With r2SCANh, we obtain for Zn8SbO5(BO3)2(OH)3 (space group C2) a magnetic moment per atom of 0.00 μB per atom. Calculations on cubic CdPo (space group F-43m, no. 216) with HSE06 yield a magnetic moment per atom of 0.00 μB per atom. Calculations on hexagonal Ta5Ge3 (space group P63/mcm, no. 193) with r2SCAN yield a magnetic moment per atom of 0.00 μB per atom. With r2SCAN+U+rVV10, we obtain for perovskite TlCrO3 a magnetic moment per atom of 0.00 μB per atom. With r2SCAN+U, we obtain for rhombohedral MnSiF6 (space group R-3, no. 148) (remark: the magnetic order is undecided) a magnetic moment per atom of 0.00 μB per atom. With HSEsol, we obtain for monoclinic Zn8Ge8BiSb15 (space group C2, no. 5) a magnetic moment per atom of 0.00 μB per atom. With r2SCAN+rVV10, we obtain for monoclinic Hg2ZnS3 (space group Cc, no. 9) a magnetic moment per atom of 0.00 μB per atom. Calculations on tetragonal SrLaBi (space group I4/mmm, no. 139) with r2SCAN+rVV10 (remark: the magnetic order is undecided) yield a magnetic moment per atom of 0.22 μB per atom. Calculations on NaMoN2 (space group Pbca) with r2SCAN (remark: the magnetic order is undecided) yield a magnetic moment per atom of 0.00 μB per atom. With r2SCAN, we obtain for orthorhombic Ba2Y2O5 (space group Pbam, no. 55) a magnetic moment per atom of 0.00 μB per atom. With r2SCAN, we obtain for monoclinic Sc2Hf3BN4 (space group C2/m, no. 12) a magnetic moment per atom of 0.00 μB per atom. With r2SCAN, we obtain for Ca2AsO3N (space group Pnma) a magnetic moment per atom of 0.00 μB per atom. Calculations on hexagonal MoCoP2 (space group P63/mmc, no. 194) with PBEsol yield a magnetic moment per atom of 0.00 μB per atom. Calculations on monoclinic NbSe5 (space group C2/m, no. 12) with rev-vdW-DF2 yield a magnetic moment per atom of 0.00 μB per atom. Calculations on cubic Ba3Nb4O12 (space group Im-3m, no. 229) with HSE06 yield a magnetic moment per atom of 0.03 μB per atom. Calculations on CrB-type HfAl with PBEsol yield a magnetic moment per atom of 0.00 μB per atom.